At the r2SCAN meta-GGA level, LaCu4Ga8 in I4/mmm shows a magnitude of e²qQ/h at the Cu site of 9.50 MHz and a Cu NQR frequency ν_NQR (highest line) of 5.00 MHz. At the r2SCAN shifted to the HSE06 gap + SOC level, Fr2RbTaPo4 in I-42m shows a n⊥c (λ = 589 nm) of 2.85 and a real part of the refractive index for E ∥ c at 589 nm of 2.88. At the r2SCAN meta-GGA level, WIr2Al8 in Immm shows an average net Bader charge per W atom of -3.39 e, an average net Bader charge per Ir atom of -5.01 e and an average net Bader charge per Al atom of 1.68 e. At the r2SCAN meta-GGA level, RuPd3Al4 in P4/mmm shows a reflectivity at 450 nm of 33 %, a reflectivity at 550 nm of 53 %, a reflectivity at 633 nm of 59 % and a reflectivity at 650 nm of 61 %. According to r2SCAN+rVV10, PbTcI6 in C2/m has an E above hull of 68 meV per atom, a cohesive energy of the solid of 2.65 eV atom⁻¹, a density of 4.97 g/cc and an E_form (SOC) of -0.304 eV atom⁻¹. According to r2SCAN+rVV10, KNbOBr4 in C2 has a valence band DOS mass of 9.5 m_e, an effective DOS Nv (T = 300 K) of 7.4e+20 per cm³ and an energy offset between the first and second valence bands of 0.00 eV. According to r2SCAN+rVV10, Ge2IF3 in C222_1 has a first-neighbor distance r(Ge–F) of 1.87 Å and a first-neighbor distance r(Ge–I) of 3.10 Å. At the r2SCAN+U level, Sc2CrF8 in C2/m shows a linear pressure coefficient of Eg of -24.3 meV/GPa, a calculated band gap volume deformation potential of 1.95 eV, a calculated slope of the minimum direct gap vs. ln(V/V0) of 1.60 eV, a d ln M/d ln V of 0.01 and a K of 80.3 GPa. At the r2SCAN meta-GGA level, Ce6PuCoTl2 in Fm-3m shows an enthalpy of formation of -0.30 eV atom⁻¹. According to r2SCAN meta-GGA, Pd4Sb in I4/m has an ε″ (interband, 0.5 eV) of 78, an ε″ (interband, 0.75 eV) of 36, an ε″ (interband, 1 eV) of 24, an ε″ (interband, 1.25 eV) of 21, an ε″ (interband, 1.5 eV) of 18 and an ε″ (interband, 2 eV) of 15. According to r2SCAN meta-GGA, NaFeNbSe3 in P21/m has a calculated minimum direct band gap of 0.38 eV. According to r2SCAN meta-GGA, SrScIn4O8 in R3m has a plasma energy ħω_p of 2.26 eV, a √⟨v_F²⟩ of 4.71 ×10⁵ m/s, an electrical resistivity times electron MFP of 47.0 ×10⁻¹⁶ Ω m², a lowest plasma frequency ωp of 2.24 eV, a maximum Drude plasma frequency of 2.29 eV and a best-axis ρλ of 45.6 ×10⁻¹⁶ Ω m². At the r2SCAN meta-GGA level, MgBeSi2As4 in I-4 shows a 3p-projected electron count per Si site in the occupied bands of 2.4, a 4s-projected electron count per As site in the occupied bands of 1.5, a band center ε_4s − E_VBM of occupied As states of -10.79 eV, a 4p-projected electron count per As site in the occupied bands of 3.9 and a band center ε_4p − E_VBM of occupied As states of -2.68 eV. According to r2SCAN+rVV10, Ba2SiSe4 in Pnma has a first-neighbor distance r(Si–Se) of 2.24 Å and a first-neighbor distance r(Ba–Se) of 3.21 Å. At the r2SCAN meta-GGA level, Ti3VC2Sb2 in P3m1 shows an average net Bader charge per Ti atom of 1.51 e, an average net Bader charge per V atom of 1.23 e, an average net Bader charge per C atom of -2.02 e and an average net Bader charge per Sb atom of -0.85 e. According to r2SCAN shifted to the HSE06 gap, K3GdV2O8 in P2_1/m has a zero-frequency electronic refractive index of 1.86, a clamped-ion dielectric permittivity ε(∞) of 3.47, a refractive index n (λ = 589 nm) of 1.90, a long-wavelength Δn of 0.020, a birefringence value (Δn) at λ = 589 nm of 0.021 and an Abbe no. of 31. At the r2SCAN+rVV10 level, Ba2GeTe3 in C2/c shows an average electron effective mass of 0.56 m_e. According to r2SCAN meta-GGA, Y2CoAl4Ge2 in I4/mmm has a first-neighbor distance r(Co–Al) of 2.42 Å, a first-neighbor distance r(Al–Ge) of 2.80 Å and a first-neighbor distance r(Y–Ge) of 2.94 Å. According to r2SCAN meta-GGA, Nb6RuPd in I4/mmm has a reflectivity at 450 nm of 59 %, a reflectivity at 550 nm of 66 %, a reflectivity at 633 nm of 68 % and a reflectivity at 650 nm of 69 %. At the r2SCAN meta-GGA level, Nb5CrRu4 in P4/mmm shows an incompressibility of 233 GPa. At the r2SCAN meta-GGA level, La3Mg7Cu4 in C2/m shows a bandwidth of hyperbolic dispersion of 0.00 eV and an interband ε2 averaged over 800–2500 nm of 49. At the r2SCAN+rVV10 level, Y2GeBr2 in R-3m shows an average electron effective mass of 0.38 m_e. According to r2SCAN meta-GGA, Ti6CO3N2 in C2/m has an elastic tensor component C11 of 458 GPa, an elastic tensor component C12 of 136 GPa, an elastic tensor component C13 of 145 GPa, an elastic tensor component C22 of 442 GPa, an elastic tensor component C23 of 171 GPa and an elastic tensor component C33 of 429 GPa. At the r2SCAN+U+rVV10 shifted to the HSE06 gap level, HgMn2SnCl8 in P2/m shows a zero-frequency electronic refractive index of 2.03, a clamped-ion dielectric permittivity ε(∞) of 4.11, a refractive index n (λ = 589 nm) of 2.12, a long-wavelength Δn of 0.020, a birefringence value (Δn) at λ = 589 nm of 0.029 and a direct absorption onset at α = 1 μm⁻¹ of 2.91 eV. According to r2SCAN meta-GGA, LaSc2MgCu4 in R-3m has a real relative permittivity (n² − k²) at 633 nm of -6.1 and an absorptive part ε2 of the complex permittivity for 633 nm light of 11. According to r2SCAN meta-GGA, HfZr2Ge2 in P4/mbm has a Vzz(Hf) of -2.02 ×10²¹ V/m², an EFG asymmetry parameter η at the Hf site of 0.00, a magnitude of e²qQ/h at the Hf site of 164 MHz, a Hf NQR frequency ν_NQR (highest line) of 35.2 MHz, a Vzz(Zr) of 1.12 ×10²¹ V/m² and an EFG asymmetry parameter η at the Zr site of 0.37. According to r2SCAN meta-GGA, α-lithium metaborate has an enthalpy of formation of -2.55 eV atom⁻¹. Measurements on it find a formation enthalpy of -1032.2 kJ/mol (298.15 K). According to HSE06 hybrid DFT, EuMoF6 in R-3 has a largest unsigned sphere-projected magnetic moment among europium sites of 5.96 μ_B and a largest unsigned sphere-projected magnetic moment among molybdenum sites of 1.67 μ_B. According to r2SCAN+U shifted to the HSE06 gap, Li2Fe2Mo3O12 in Pbcn has a refractive index along the a axis at 589 nm of 2.07, a real part of the refractive index for E ∥ b at 589 nm of 2.02 and a real part of the refractive index for E ∥ c at 589 nm of 2.02. According to r2SCAN meta-GGA, HfCoIrGa in F-43m has an average Bader volume of Hf of 12.0 Å^3, an average Bader volume of Co of 13.1 Å^3, an average Bader volume of Ir of 21.6 Å^3 and an average Bader volume of Ga of 12.6 Å^3. At the r2SCAN meta-GGA level, Ba3Cu2O5 in Immm shows an average net Bader charge per Ba atom of 1.51 e, an average net Bader charge per Cu atom of 0.95 e and an average net Bader charge per O atom of -1.29 e. At the r2SCAN+rVV10 level, Ag2TaF8 in C2/m shows a Vzz(Ag) of 8.05 ×10²¹ V/m², an EFG asymmetry parameter η at the Ag site of 0.87, a Vzz(Ta) of 9.80 ×10²¹ V/m², an EFG asymmetry parameter η at the Ta site of 0.24, a magnitude of e²qQ/h at the Ta site of 751 MHz and a Ta NQR frequency ν_NQR (highest line) of 160 MHz.